DFT results

PBEsol on rescaled r2SCAN geometries predicts that C trapped at a vacancy of Ti in CoTi in Pm-3m (C next to 2 Co and 4 Ti, one Co atom moved from its own site to a site of Ti, including the vacancy's formation, C taken from CH4 with release of H2, removed Ti referred to the pure element) (remark: not checked against measurements; run without spin, though r2SCAN and PBEsol would make the crystal ferromagnetic; the whole cell distorts, so it may depend much on the cell's size; the whole cell distorts around the lone vacancy, so it may depend much on the cell's size; a site further from the vacancy may bind it more) has an E_sol (no ZPE) of 1.96 eV and an impurity solution energy after r2SCAN zero-point correction of 1.43 eV.

optB86b-vdW on r2SCAN geometries gives a Rh-for-Ti substitution (Rh_{Ti}) in cubic titanium nitride (TiN) in Fm-3m, No. 225 (chemical-potential range limited by precipitation of the pure elements or by vacancies forming spontaneously, without other compounds as competing phases) (remark: not checked against measurements) a solution energy of Rh under Ti-rich conditions, relative to bulk Rh of 5.02 eV and a solution energy of Rh under N-rich conditions, relative to bulk Rh of 2.50 eV.